DFT results

According to r²SCAN, the (100) face of Mg4NiO5 (space group C2/m) (17.1 Å thick film) has an average distance from each atom to its closest neighbor of 2.026 angstrom, a slab thickness between the outermost nuclei of 16.03 angstrom and a minimum nearest-neighbour distance of 1.877 angstrom.
According to HSE06, the (100) face of RbLiZnO2 (space group I-4m2) (5.2 Å thick film) has an average distance from each atom to its closest neighbor of 2.047 angstrom, a slab thickness between the outermost nuclei of 4.123 angstrom and a minimum nearest-neighbour distance of 1.805 angstrom.
At the r²SCAN level, the (0001) face of La8Ir3 (space group R-3) (12.2 Å thick film) shows an average distance from each atom to its closest neighbor of 2.789 angstrom, a slab thickness between the outermost nuclei of 10.64 angstrom and a minimum nearest-neighbour distance of 2.562 angstrom.
At the r²SCAN level, the (001) face of Ag3Te2 (space group P-421m) (15.4 Å thick film) shows an average distance from each atom to its closest neighbor of 2.809 angstrom, a slab thickness between the outermost nuclei of 13.41 angstrom and a minimum nearest-neighbour distance of 2.745 angstrom.
According to r²SCAN, the (010) face of ScPtGa (space group Pnma) (6.5 Å thick film) has an average distance from each atom to its closest neighbor of 2.571 angstrom, a slab thickness between the outermost nuclei of 4.655 angstrom and a minimum nearest-neighbour distance of 2.502 angstrom.
At the r²SCAN level, the (100) surface of CaFeNiSi2 (space group I-4m2) (5.8 Å film) shows an average distance from each atom to its closest neighbor of 2.406 angstrom, a slab thickness between the outermost nuclei of 4.117 angstrom and a minimum nearest-neighbour distance of 2.217 angstrom.
At the r²SCAN level, the (10-10) face of Pd6Sb2P (space group P-62m) (12.0 Å thick film) shows an average distance from each atom to its closest neighbor of 2.534 angstrom, a slab thickness between the outermost nuclei of 10.25 angstrom and a minimum nearest-neighbour distance of 2.356 angstrom.
According to r²SCAN, the (11-20) surface of ScSnO2 (space group R-3m) (4.8 Å film) has an average distance from each atom to its closest neighbor of 2.085 angstrom, a slab thickness between the outermost nuclei of 3.483 angstrom and a minimum nearest-neighbour distance of 1.997 angstrom.
According to HSE06, the (010) surface of AgGaO2 (space group Pna21) (3.5 Å film) has an average distance from each atom to its closest neighbor of 1.862 angstrom, a slab thickness between the outermost nuclei of 2.728 angstrom and a minimum nearest-neighbour distance of 1.760 angstrom.
According to r²SCAN, the (110) face of TiTa4W5 (space group P4/mmm) (4.5 Å thick film) has an average distance from each atom to its closest neighbor of 2.634 angstrom, a slab thickness between the outermost nuclei of 2.201 angstrom and a minimum nearest-neighbour distance of 2.597 angstrom.
At the r²SCAN level, the (001) surface of alpha-TeVO4 (space group P21/c) (18.1 Å film) shows an average distance from each atom to its closest neighbor of 1.820 angstrom, a slab thickness between the outermost nuclei of 16.98 angstrom and a minimum nearest-neighbour distance of 1.595 angstrom.
According to HSE06, the (001) face of HfTiS4 (space group P21) (12.2 Å thick film) has an average distance from each atom to its closest neighbor of 2.413 angstrom, a slab thickness between the outermost nuclei of 11.50 angstrom and a minimum nearest-neighbour distance of 2.322 angstrom.